DFT results

Crystal & Theory & Zn 3d orbital occupancy per atom & Zinc 3d band centre (filled states only, valence band top at zero) [eV] & H 1s orbital occupancy per atom & Hydrogen 1s band centre (filled states only, valence band top at zero) [eV] & As 4s orbital occupancy per atom & Arsenic 4s band centre (filled states only, valence band top at zero) [eV] \\
\hline
austinite (CaZn(AsO4)(OH)) & r²SCAN & 9.9 & -4.10 & 0.3 & -6.38 & 0.5 & -8.83 \\